compound & symmetry & system & theory & remark & result \\
\hline
SnGe2Sb2S6 & R3m, #160 & - & r2SCAN+rVV10 & doubtful: the average over energy may be far from the value at the Fermi level itself, and can even change the other way & density of states within about 0.4 eV of the Fermi level 0.140 states/eV per atom \\
ZnNi2O4 & Imma, #74 & -2.25% uniaxial strain along [100] & GGA-PBEsol & - & density of states within about 0.4 eV of the Fermi level 0.542 states/eV per atom; spin polarisation near the Fermi level 12.54 %; largest spin moment on one atom 0.980 μB; energy relative to the unstrained cell 2.221 meV/atom; uniaxial stress, positive in tension -3.450 GPa \\
WMoSeTe3 & Pm, #6 & - & LAK & - & density of states within about 0.4 eV of the Fermi level 0.255 states/eV per atom \\
Nb3HfO8 & C222, #21 & - & r²SCAN & doubtful & density of states within about 0.4 eV of the Fermi level 0.386 states/eV per atom \\
Ta6MnCoC8 & C2/m, #12 & - & GGA-PBE & - & density of states within about 0.4 eV of the Fermi level 0.479 states/eV per atom \\
SnFeGe & Ima2, #46 & spins alternating (001) planes & GGA-PBE & - & density of states within about 0.4 eV of the Fermi level 0.433 states/eV per atom; largest spin moment on one atom 1.624 μB \\
Ti3VSi8 & Amm2, #38 & -2.4% biaxial strain in the (001) plane & r²SCAN & - & density of states within about 0.4 eV of the Fermi level 0.330 states/eV per atom; energy relative to the unstrained cell 20.07 meV/atom; mean in-plane stress, positive in tension -10.09 GPa \\
CrPtO2 & C2/m, #12 & -1% biaxial strain in the (010) plane & GGA-PBEsol & doubtful: the average over energy may be far from the value at the Fermi level itself, and can even change the other way & density of states within about 0.4 eV of the Fermi level 0.165 states/eV per atom \\
TiCrN2 & R-3m & - & GGA-PBEsol & - & density of states within about 0.4 eV of the Fermi level 0.406 states/eV per atom; spin polarisation near the Fermi level -5.14 %; largest spin moment on one atom 1.909 μB; energy relative to the P4/mmm order -10.43 meV/atom \\
RuVO4 & P21/c, #14 & -2% biaxial strain in the (001) plane & GGA-PBEsol & - & density of states within about 0.4 eV of the Fermi level 0.829 states/eV per atom; energy relative to the unstrained cell 11.57 meV/atom; mean in-plane stress, positive in tension -9.980 GPa \\
WRe2SnTe8 & Pm, #6 & at 4 GPa & LDA & - & density of states within about 0.4 eV of the Fermi level 0.556 states/eV per atom \\
HfV5CN5 & P3m1, #156 & on the lattice of HfMo5CN5 & GGA-PBE & - & density of states within about 0.4 eV of the Fermi level 0.667 states/eV per atom; spin polarisation near the Fermi level -0.86 %; largest spin moment on one atom 0.097 μB \\
cubic NiAs2 & - & - & r²SCAN & - & density of states within about 0.4 eV of the Fermi level 0.217 states/eV per atom \\
Ge3HfNb2O9 & P4mm, #99 & - & r²SCAN & - & density of states within about 0.4 eV of the Fermi level 0.224 states/eV per atom \\
ZrPt3Se8 & P2/m, #10 & at 2 GPa & r2SCAN+rVV10 & - & density of states within about 0.4 eV of the Fermi level 0.224 states/eV per atom \\
Si7C6Ge & R3m, #160 & - & GFN1-xTB (tight binding) & - & density of states within about 0.4 eV of the Fermi level 0.212 states/eV per atom \\